DFT results

When Y4As3S (space group I4/mmm) is calculated with r²SCAN, the unscreened Drude plasma energy is 3.79 eV, the lowest principal unscreened plasma frequency is 3.65 eV, the energy of the lowest-lying plasmon is 1.21 eV, the energy width of the transparent range above the plasmon is 0.28 eV, the αs (opaque sample) is 63 % and the luminous transmittance of a 10 nm thick film is 51 %.
When PbZr4(PO4)6 (space group R-3) is calculated with r²SCAN, the phosphorus 3p occupation number per atom is 1.0, the mean energy of the filled phosphorus 3p states measured from the valence band edge is -4.89 eV, the oxygen 2p occupation number per atom is 5.0 and the mean energy of the filled oxygen 2p states measured from the valence band edge is -2.56 eV.
When trizinc divanadate (Zn3V2O8) (space group C2/c) is calculated with r²SCAN, the electron effective mass m* is 3.90 m_0.
When Ta6Cr3Fe3C2 (space group Imm2) is calculated with r²SCAN, the tantalum 5d occupation number per atom is 3.9, the normalized first moment of the occupied Ta 5d projected density of states about EF is -2.79 eV, the chromium 3d occupation number per atom is 5.2, the normalized first moment of the occupied Cr 3d projected density of states about EF is -1.93 eV, the iron 3d occupation number per atom is 6.7 and the normalized first moment of the occupied Fe 3d projected density of states about EF is -2.67 eV.